{"formula": "orthorhombic LaLuTeO6", "sg": "P212121, orthorhombic", "xc": "HSE", "computed minimum vertical gap between the valence and conduction bands [eV]": 5.17}
{"formula": "Sb2AsS2", "sg": "C2/m", "xc": "HSE06+D3", "computed minimum vertical gap between the valence and conduction bands [eV]": 0.58, "computed SOC-corrected band gap [eV]": 0.35, "crystallographic density Dx [g cm⁻³]": 5.65, "decomposition energy (negative if stable) [meV atom⁻¹]": -11, "measured": "density = 5.21 g/cm³ (pääkkönenite, calculated from X-ray cell)"}
{"formula": "rhombohedral tin tungsten oxide (Sn2W3O8)", "sg": "R3m, rhombohedral", "xc": "HSEsol", "computed minimum vertical gap between the valence and conduction bands [eV]": 2.31, "computed SOC-corrected band gap [eV]": 2.30, "crystallographic density Dx [g cm⁻³]": 7.52, "decomposition energy (negative if stable) [meV atom⁻¹]": 25}
{"formula": "WMo2S14", "sg": "C2", "xc": "HSE06+D3", "computed minimum vertical gap between the valence and conduction bands [eV]": 2.35, "crystallographic density Dx [g cm⁻³]": 3.58}
{"formula": "tetragonal AgCuZnSiS4", "sg": "I-4, tetragonal", "xc": "HSE", "computed minimum vertical gap between the valence and conduction bands [eV]": 2.42}
{"formula": "orthorhombic actinium tungsten nitride (AcWN3)", "sg": "Pca21, orthorhombic", "xc": "HSE", "computed minimum vertical gap between the valence and conduction bands [eV]": 1.28, "computed SOC-corrected band gap [eV]": 1.29, "crystallographic density Dx [g cm⁻³]": 11.21, "decomposition energy (negative if stable) [meV atom⁻¹]": -49}
{"formula": "MgBeHfO4", "sg": "Pnma", "xc": "HSE", "computed minimum vertical gap between the valence and conduction bands [eV]": 5.96}
{"formula": "rhombohedral HfSi2P4", "sg": "R3m, rhombohedral", "xc": "HSE", "computed minimum vertical gap between the valence and conduction bands [eV]": 0.90, "computed SOC-corrected band gap [eV]": 0.55}
{"formula": "cubic gadolinium lutetium oxide (GdLu3O6)", "sg": "Ia-3, cubic", "xc": "HSE", "computed minimum vertical gap between the valence and conduction bands [eV]": 5.31, "computed SOC-corrected band gap [eV]": 5.18}
{"formula": "monoclinic iron platinum phosphide (FePtP6)", "sg": "P2/c, monoclinic", "xc": "HSE", "computed minimum vertical gap between the valence and conduction bands [eV]": 0.61}
{"formula": "cubic Na6Sn2(BO3)4(SO4)", "sg": "Fd-3, cubic", "xc": "HSE", "computed minimum vertical gap between the valence and conduction bands [eV]": 5.58, "computed SOC-corrected band gap [eV]": 5.55}
{"formula": "hexagonal rubidium thorium phosphide (RbTh2P3)", "sg": "P63/mmc, hexagonal", "xc": "HSEsol", "computed minimum vertical gap between the valence and conduction bands [eV]": 1.39, "computed SOC-corrected band gap [eV]": 1.24, "crystallographic density Dx [g cm⁻³]": 6.10, "decomposition energy (negative if stable) [meV atom⁻¹]": 118}